First-principles data

## Fe6CdAg4Cs2F26 in R-3m, #166
r²SCAN results
formation energy: -2.4 eV per atom

## TaFe2Rh in P3m1
r²SCAN results
remark: the magnetic order is undecided
magnetic moment: 0.0 μB per atom

## Sn9Ni3Co9Zr8Sc in P31m, #157
r2SCAN+DMFT at 600 K with a fixed double counting, paramagnetic results
paramagnet's gap by DMFT: 0.0 eV
largest instantaneous local moment along one axis by DMFT: 1.46 μB
paramagnet's largest lasting local moment along one axis by DMFT: 0.61 μB

## CrZr3Hf12C16 in Im-3m, #229
r²SCAN results
shear modulus: 179 GPa
Young's modulus: 430 GPa

## TiCuLi4Si2O9 in P4mm, #99
r²SCAN results
computed band gap: 1.9 eV

## ZrRhMnO5 in P-1, #2
r2SCAN+U results
density: 6.25 g/cm³
energy above competing phases: 37 meV/atom
states at Fermi level: 0.11 per eV per atom

## Ti4Fe4La8GeAsP2N12 in Pmm2, #25, double counting: fixed, bands: pbesol, kelvin: 300
PBEsol+DMFT at 300 K with a fixed double counting, paramagnetic results
paramagnet's gap by DMFT: 0.0 eV
mass enhancement by DMFT: 2.29
electronic heat capacity coefficient γ by DMFT, per formula unit: 74.7 mJ/(mol K²)
paramagnet's largest lasting local moment along one axis by DMFT: 0.73 μB
largest instantaneous local moment along one axis by DMFT: 2.02 μB

## ZrCr2ZnSe6 in P2/m, #10
r2SCAN+rVV10 results
volume: 22 Å³ per atom

## AsTeBr(110) surface in F-43m, #216
r2SCAN+rVV10 results
remark: perhaps lowered by a distortion
surface energy: 0.3 J/m²

## HfC2O5 in P-1, #2, spin polarisation off
r2SCAN+rVV10 results
formation energy: -2.1 eV per atom

## Y2ZrS5 in Pmc21, no spin
r2SCAN+rVV10 results
volume: 20 Å³ per atom

## Si3BN5 in P-6
r²SCAN results
formation energy: -1.2 eV per atom

## MnPdF4 in R-3
r2SCAN+U results
magnetic moment: 0.0 μB per atom

## Be3Sb2P4 in P-1, #2
r2SCAN+rVV10 results
computed band gap: 0.0 eV

## Al2ZnSiN4 in Pmn2_1, #31
r²SCAN results
magnetic moment: 0.0 μB per atom

## VCu4O4 in C2/c, #15
r2SCAN+U results
magnetic moment: 0.0 μB per atom

## LaInGa2O6 in Ibca
r2SCAN+rVV10 results
formation energy: -2.5 eV per atom

## Ti3Co20B6 in Fm-3m
r²SCAN results
shear modulus: 121 GPa
Young's modulus: 310 GPa

## Sc2PtS4 in P2_1/c, #14
r2SCAN+rVV10 results
volume: 18 Å³ per atom

## TiK2O2S in Cmcm, #63, temperature: 300
Boltzmann equation in r2SCAN+rVV10 results
mean lattice thermal conductivity at 300 K by the Boltzmann equation in r2SCAN: 2.69 W/(m K)
lattice thermal conductivity in its worst direction at 300 K by the Boltzmann equation in r2SCAN: 0.77 W/(m K)
ratio of the best direction's lattice thermal conductivity to the worst's at 300 K by the Boltzmann equation in r2SCAN: 8.32
mean width of the phonons, as a share of their frequency, at 300 K by the Boltzmann equation in r2SCAN: 5.60 %
share of the lattice thermal conductivity that is tunnelling between modes at 300 K by the Boltzmann equation in r2SCAN: 16.00 %

## La3NiAlS7 in P63, double counting: following, bands: pbesol, kelvin: 600
PBEsol+DMFT at 600 K with no U on the anions results
magnetic ions' share of the states at the poorer edge of the gap by DMFT, taken as 0 if there is no gap or a wide band sets it: 25 %

## CuYBaO3 in Pnma, #62
r²SCAN results
volume: 18 Å³ per atom

## YCoIn2 in P2/m
r²SCAN results
formation energy: -0.4 eV per atom

## ReOCl4 in I4, #79
r2SCAN+rVV10 results
magnetic moment: 0.0 μB per atom